First-principles data

With DFT-r2SCAN, we obtain for Cs₂K in P4₂/mnm a density of 1.59 g/cm³, an energy relative to the most stable decomposition products of 12 meV per atom, an atomisation energy per atom of 0.73 eV/atom and a density of states at the Fermi energy of 1.01 per eV per atom.